crystal	symmetry	system	theory	theoretical energy band gap [eV]
ordered Ga<sub>0.5</sub>Al<sub>0.5</sub>N	No. 166	using the ScAlN<sub>2</sub> cell parameters	LDA	1.2